Simulation summary

Calculations on SrSc2HfO6 (strontium scandium hafnium oxide) [P4/mmm] with HSEsol yield a theoretical band gap of 2.81 eV.